Formula, Symmetry, System, Functional, N(E) within ~0.2 eV of E_F [states/eV per atom]
IrNb(100), Pmma, 13.7-Å-thick slab, HSE06, 0.482
C3Mo2W4, Cm, -, BEEF-vdW, 0.607